Simulation summary

Calculations on the Li–Mg complex (Li_Ga–Mg_Ga) in wurtzite GaN (P63mc, #186) (charge -1, spin 1, about Cs symmetry, nucleus: Ga with 4 N at 1.90 to 1.96 Å, 3.93 Å from the atom with the most spin, mean of 2 alike) with PBEsol on HSE06 geometries (remark: the isotropic part lacks core polarization) yield an isotropic hyperfine parameter a(⁶⁹Ga) of -34.4 MHz and a ⁶⁹Ga anisotropic hyperfine parameter b (A∥ = a + 2b) of 1.15 MHz.